Computed values

- MnGa2S4 (space group I-4), spins alternating (101) planes: DFT (PBEsol) net magnetic moment μ 0.00 μB/atom
- orthorhombic Ag2AuCo (space group No. 25), collinear AFM, moments changing sign from one (010) plane to the next: DFT (PBEsol) net magnetic moment μ 0.00 μB/atom
- monoclinic VHf2S6 (space group No. 12), (010) plane strained biaxially by +2.4%: PBE+D3(BJ) net magnetic moment μ 0.11 μB/atom
- monoclinic Fe3MnB4 (space group No. 6), (001) plane strained biaxially by +2%: DFT (PBE) net magnetic moment μ 0.66 μB/atom
- trigonal AlFeNAs (space group No. 156): DFT (PBE) (remark: not the ground state) net magnetic moment μ 0.92 μB/atom
- rock-salt CoO (space group No. 225): r2SCAN meta-GGA (remark: not the ground state) net magnetic moment μ 1.50 μB/atom
- orthorhombic Ni2Mn2N (space group No. 65), 6 GPa: DFT (PBE) net magnetic moment μ 1.21 μB/atom
- tetragonal RhBaSrO4 (space group No. 107): revPBE (remark: doubtful) net magnetic moment μ 0.10 μB/atom